DFT results

Compound & Space group & System & experiment & Method & Remark & Result \\
\hline
ordered Hf0.25Zr0.75SiS & I4mm & Cl substituting for S (Cl_{S}) (next to 5 Zr), site fraction 1/8 & - & PET-OMat-S (machine-learned potential) & - & substitution energy 0.51 eV \\
Cd3Os4Si3(100) slab & C2/m & film thickness 14.0 Å & - & DFT-PBEsol & - & work function 3.90 eV \\
Pb2ZrTiO6 & P4mm & neutral O vacancy (next to 1 Ti), 30-atom cell & - & DFT (LDA) & - & calculated widest gap near the Fermi level 1.774 eV; calculated gap between filled and empty levels 0.000 eV \\
AuGaSc(11-20) slab & P63mc & film thickness 4.4 Å & - & DFT-PBE & - & surface energy 1.21 J/m2 \\
CoFe(001) slab & Imma & film thickness 4.0 Å & - & DFT-PBEsol & - & magnetic moment 2.24 μB/atom \\
HfZrO4 & Pc & (010) surface, 10.1 Å film & - & DFT-PBE & - & surface energy 1.66 J/m2 \\
ordered Mg0.875Zn0.125 & P-6m2 & - & - & DFT-PBE & - & elastic Debye temperature 331.5 K \\
PdSi & P4/nmm & - & PdSi (Pnma): density 7.69 g/cm³ & DFT-PBE & - & lattice constant a 3.398 Å; lattice constant c 5.041 Å; density 7.676 g/cm³; mean distance to the nearest neighbour 2.474 Å; shortest distance between two atoms 2.474 Å \\
rock-salt FK(001) slab & - & film thickness 15.9 Å & - & PBE+D3 & doubtful: it includes the strain energy of another functional's geometry & surface energy 0.32 J/m2 \\
W2C & Pbcn & - & W2C (P-3m1): formation enthalpy -26.4 kJ/mol, or -0.0912 eV/atom (298 K) & PET-OMAD-S (machine-learned potential) & - & formation energy -0.07 eV/atom \\
Ba2O9SrZr3 & P-3m1 & - & - & rigid-ion Morse (force field) & - & transverse speed of sound in a polycrystal 4.172 km/s; elastic Debye temperature 564.4 K \\
HfSiO4 & Cmmm & neutral O vacancy (next to 1 Hf and 2 Si), 24-atom cell & undoped HfSiO4 (amorphous): band gap 6.0 eV & HSE06@PBE & - & calculated widest gap near the Fermi level 3.368 eV; calculated gap between filled and empty levels 0.620 eV \\